r2SCAN + a Boltzmann size-effect model predicts that L12 Cu3Au (Pm-3m) ((001) top surface, current along [100], single crystal with fully diffuse surfaces) (remark: not checked against measurements; its bulk resistivity comes from a calculation that missed its lab check) has a film resistivity ρ at t = 5 nm, T = 295 K of 9.14 μΩ cm, a film resistivity ρ at t = 10 nm, T = 295 K of 6.66 μΩ cm and a film resistivity ρ at t = 20 nm, T = 295 K of 5.05 μΩ cm. r2SCAN+SOC + a Boltzmann size-effect model gives CsCl-type RhZn (orientation-averaged, single crystal, diffuse surface scattering (p = 0)) (remark: not checked against measurements; its bulk resistivity comes from a calculation that missed its lab check) a film resistivity ρ at t = 5 nm, T = 295 K of 11.8 μΩ cm, a film resistivity ρ at t = 10 nm, T = 295 K of 8.58 μΩ cm, a film resistivity ρ at t = 20 nm, T = 295 K of 6.81 μΩ cm and a film resistivity ρ at t = 50 nm, T = 295 K of 5.71 μΩ cm. r2SCAN + a Boltzmann size-effect model gives AuCu3-type LuGa3 (orientation-averaged, single crystal, diffuse surface scattering (p = 0)) (remark: not checked against measurements; its bulk resistivity comes from a calculation that missed its lab check) a film resistivity ρ at t = 5 nm, T = 295 K of 21.5 μΩ cm, a film resistivity ρ at t = 10 nm, T = 295 K of 17.0 μΩ cm, a film resistivity ρ at t = 20 nm, T = 295 K of 14.7 μΩ cm and a film resistivity ρ at t = 50 nm, T = 295 K of 13.4 μΩ cm. r2SCAN + a Boltzmann size-effect model predicts that MgNiGe (magnesium nickel germanide) (Pnma) (monocrystalline with (010) top facet, current flow in the plane of that facet and normal to [100], zero surface specularity) (remark: not checked against measurements; its bulk resistivity comes from a calculation that missed its lab check) has a film resistivity ρ at t = 5 nm, T = 295 K of 30.3 μΩ cm, a film resistivity ρ at t = 10 nm, T = 295 K of 24.4 μΩ cm and a film resistivity ρ at t = 20 nm, T = 295 K of 20.9 μΩ cm. RPBE + a Boltzmann size-effect model gives LuIr3B2 (lutetium iridium boride) (P6/mmm) (monocrystalline with (10-11) top facet, current flow in the plane of that facet and normal to [-12-10], zero surface specularity) (remark: not checked against measurements; its bulk resistivity comes from a calculation that missed its lab check; the phonons aren't converged; the lattice has imaginary phonons at 295 K in one or more functionals) a film resistivity ρ at t = 5 nm, T = 295 K of 126 μΩ cm, a film resistivity ρ at t = 10 nm, T = 295 K of 106 μΩ cm and a film resistivity ρ at t = 20 nm, T = 295 K of 96.9 μΩ cm. r2SCAN + a Boltzmann size-effect model gives L10 PtCd ((001) single crystal, transport along [100], fully diffuse surface scattering (p = 0)) (remark: not checked against measurements; its bulk resistivity comes from a calculation that missed its lab check) a film resistivity ρ at t = 5 nm, T = 295 K of 21.0 μΩ cm, a film resistivity ρ at t = 10 nm, T = 295 K of 13.4 μΩ cm and a film resistivity ρ at t = 20 nm, T = 295 K of 9.01 μΩ cm. r2SCAN + a Boltzmann size-effect model gives body-centered cubic Nb (monocrystalline with (110) top facet, current flow in the plane of that facet and normal to [1-11], zero surface specularity) (remark: the phonons aren't converged) a film resistivity ρ at t = 5 nm, T = 295 K of 23.5 μΩ cm, a film resistivity ρ at t = 10 nm, T = 295 K of 21.5 μΩ cm and a film resistivity ρ at t = 20 nm, T = 295 K of 20.5 μΩ cm. r2SCAN + a Boltzmann size-effect model predicts that D023 Al3Zr (I4/mmm) ((101) top surface, current along [010], single crystal with fully diffuse surfaces, D023 structure) (remark: not checked against measurements; its bulk resistivity comes from a calculation that missed its lab check) has a film resistivity ρ at t = 5 nm, T = 295 K of 23.3 μΩ cm, a film resistivity ρ at t = 10 nm, T = 295 K of 16.4 μΩ cm and a film resistivity ρ at t = 20 nm, T = 295 K of 12.5 μΩ cm. r2SCAN + a Boltzmann size-effect model gives the Pt-Ag compound PtAg3 (Pm-3m) (orientation-averaged, single crystal, diffuse surface scattering (p = 0)) (remark: not checked against measurements; its bulk resistivity comes from a calculation that missed its lab check) a film resistivity ρ at t = 5 nm, T = 295 K of 11.3 μΩ cm, a film resistivity ρ at t = 10 nm, T = 295 K of 7.35 μΩ cm, a film resistivity ρ at t = 20 nm, T = 295 K of 5.12 μΩ cm and a film resistivity ρ at t = 50 nm, T = 295 K of 3.61 μΩ cm. r2SCAN + a Boltzmann size-effect model gives B2 ScCu (Pm-3m) ((111) top surface, current in that plane and perpendicular to [10-1], single crystal with fully diffuse surfaces) (remark: not checked against measurements; its bulk resistivity comes from a calculation that missed its lab check) a film resistivity ρ at t = 5 nm, T = 295 K of 33.5 μΩ cm, a film resistivity ρ at t = 10 nm, T = 295 K of 27.7 μΩ cm and a film resistivity ρ at t = 20 nm, T = 295 K of 25.0 μΩ cm. r2SCAN + a Boltzmann size-effect model predicts that CrB-type HfAl (Cmcm) ((100) top surface, current along [001], single crystal with fully diffuse surfaces) (remark: not checked against measurements; its bulk resistivity comes from a calculation that missed its lab check) has a film resistivity ρ at t = 5 nm, T = 295 K of 51.3 μΩ cm, a film resistivity ρ at t = 10 nm, T = 295 K of 44.3 μΩ cm and a film resistivity ρ at t = 20 nm, T = 295 K of 40.4 μΩ cm. r2SCAN + a Boltzmann size-effect model predicts that YCo2B2 (yttrium cobalt boride) (I4/mmm) ((111) single crystal, transport along [1-10], fully diffuse surface scattering (p = 0)) (remark: not checked against measurements; its bulk resistivity comes from a calculation that missed its lab check) has a film resistivity ρ at t = 5 nm, T = 295 K of 35.7 μΩ cm, a film resistivity ρ at t = 10 nm, T = 295 K of 24.9 μΩ cm and a film resistivity ρ at t = 20 nm, T = 295 K of 19.4 μΩ cm. PBEsol + a Boltzmann size-effect model gives CaAg2Ge2 (calcium silver germanide) (I4/mmm) (orientation-averaged, single crystal, diffuse surface scattering (p = 0)) (remark: not checked against measurements; its bulk resistivity comes from a calculation that missed its lab check) a film resistivity ρ at t = 5 nm, T = 295 K of 25.9 μΩ cm, a film resistivity ρ at t = 10 nm, T = 295 K of 18.9 μΩ cm, a film resistivity ρ at t = 20 nm, T = 295 K of 15.0 μΩ cm and a film resistivity ρ at t = 50 nm, T = 295 K of 12.6 μΩ cm. r2SCAN + a Boltzmann size-effect model predicts that alpha-Pt2Si (monocrystalline with (101) top facet, current flow in the plane of that facet and normal to [010], zero surface specularity) (remark: not checked against measurements; its bulk resistivity comes from a calculation that missed its lab check) has a film resistivity ρ at t = 5 nm, T = 295 K of 13.7 μΩ cm, a film resistivity ρ at t = 10 nm, T = 295 K of 9.18 μΩ cm and a film resistivity ρ at t = 20 nm, T = 295 K of 6.62 μΩ cm. r2SCAN + a Boltzmann size-effect model gives CaZn5 (P6/mmm) ((11-20) top surface, current in that plane and perpendicular to [0001], single crystal with fully diffuse surfaces) (remark: not checked against measurements; its bulk resistivity comes from a calculation that missed its lab check) a film resistivity ρ at t = 5 nm, T = 295 K of 30.4 μΩ cm, a film resistivity ρ at t = 10 nm, T = 295 K of 21.9 μΩ cm and a film resistivity ρ at t = 20 nm, T = 295 K of 17.7 μΩ cm. r2SCAN + a Boltzmann size-effect model gives ScOs2 (P63/mmc) ((10-10) top surface, current along [-12-10], single crystal with fully diffuse surfaces) (remark: not checked against measurements; its bulk resistivity comes from a calculation that missed its lab check; the mean free path is too short for Boltzmann transport to be reliable) a film resistivity ρ at t = 5 nm, T = 295 K of 121 μΩ cm, a film resistivity ρ at t = 10 nm, T = 295 K of 112 μΩ cm and a film resistivity ρ at t = 20 nm, T = 295 K of 108 μΩ cm. RPBE + a Boltzmann size-effect model predicts that the Cu-Hf-In compound Cu2HfIn (Fm-3m) (orientation-averaged, single crystal, diffuse surface scattering (p = 0)) (remark: not checked against measurements; its bulk resistivity comes from a calculation that missed its lab check) has a film resistivity ρ at t = 5 nm, T = 295 K of 26.1 μΩ cm, a film resistivity ρ at t = 10 nm, T = 295 K of 19.9 μΩ cm, a film resistivity ρ at t = 20 nm, T = 295 K of 16.6 μΩ cm and a film resistivity ρ at t = 50 nm, T = 295 K of 14.8 μΩ cm. r2SCAN+SOC + a Boltzmann size-effect model gives hcp Ru (P63/mmc) (averaged over orientations, single crystal with fully diffuse surfaces) a film resistivity ρ at t = 5 nm, T = 295 K of 11.5 μΩ cm, a film resistivity ρ at t = 10 nm, T = 295 K of 9.10 μΩ cm, a film resistivity ρ at t = 20 nm, T = 295 K of 7.83 μΩ cm and a film resistivity ρ at t = 50 nm, T = 295 K of 7.07 μΩ cm. RPBE + a Boltzmann size-effect model predicts that SrNi3Ge2 (strontium nickel germanide) (P63/mmc) (orientation-averaged, single crystal, diffuse surface scattering (p = 0)) (remark: not checked against measurements; its bulk resistivity comes from a calculation that missed its lab check) has a film resistivity ρ at t = 5 nm, T = 295 K of 120 μΩ cm, a film resistivity ρ at t = 10 nm, T = 295 K of 93.3 μΩ cm, a film resistivity ρ at t = 20 nm, T = 295 K of 78.7 μΩ cm and a film resistivity ρ at t = 50 nm, T = 295 K of 70.2 μΩ cm. r2SCAN + a Boltzmann size-effect model gives B19 MoIr (Pmma) ((111) single crystal, transport along [1-10], fully diffuse surface scattering (p = 0)) (remark: not checked against measurements; its bulk resistivity comes from a calculation that missed its lab check; the phonons aren't converged) a film resistivity ρ at t = 5 nm, T = 295 K of 18.5 μΩ cm, a film resistivity ρ at t = 10 nm, T = 295 K of 14.8 μΩ cm and a film resistivity ρ at t = 20 nm, T = 295 K of 12.9 μΩ cm. r2SCAN + a Boltzmann size-effect model gives AuCu3-type YSn3 (orientation-averaged, single crystal, diffuse surface scattering (p = 0)) (remark: not checked against measurements; its bulk resistivity comes from a calculation that missed its lab check; the phonons aren't converged) a film resistivity ρ at t = 5 nm, T = 295 K of 36.8 μΩ cm, a film resistivity ρ at t = 10 nm, T = 295 K of 32.2 μΩ cm, a film resistivity ρ at t = 20 nm, T = 295 K of 30.0 μΩ cm and a film resistivity ρ at t = 50 nm, T = 295 K of 28.8 μΩ cm. r2SCAN+SOC + a Boltzmann size-effect model predicts that ZrSi2-type LuGe2 (orientation-averaged, single crystal, diffuse surface scattering (p = 0)) (remark: not checked against measurements; its bulk resistivity comes from a calculation that missed its lab check) has a film resistivity ρ at t = 5 nm, T = 295 K of 44.2 μΩ cm, a film resistivity ρ at t = 10 nm, T = 295 K of 36.3 μΩ cm, a film resistivity ρ at t = 20 nm, T = 295 K of 32.3 μΩ cm and a film resistivity ρ at t = 50 nm, T = 295 K of 30.1 μΩ cm. r2SCAN + a Boltzmann size-effect model predicts that YPd2Si2 (yttrium palladium silicide) (I4/mmm) (monocrystalline with (110) top facet, current flow in the plane of that facet and normal to [1-11], zero surface specularity) (remark: not checked against measurements; its bulk resistivity comes from a calculation that missed its lab check) has a film resistivity ρ at t = 5 nm, T = 295 K of 27.8 μΩ cm, a film resistivity ρ at t = 10 nm, T = 295 K of 22.7 μΩ cm and a film resistivity ρ at t = 20 nm, T = 295 K of 20.0 μΩ cm. r2SCAN + a Boltzmann size-effect model predicts that L12 TiIr3 (monocrystalline with (001) top facet, current flow in the plane of that facet and normal to [100], zero surface specularity) (remark: not checked against measurements; its bulk resistivity comes from a calculation that missed its lab check) has a film resistivity ρ at t = 5 nm, T = 295 K of 22.3 μΩ cm, a film resistivity ρ at t = 10 nm, T = 295 K of 17.5 μΩ cm and a film resistivity ρ at t = 20 nm, T = 295 K of 14.9 μΩ cm.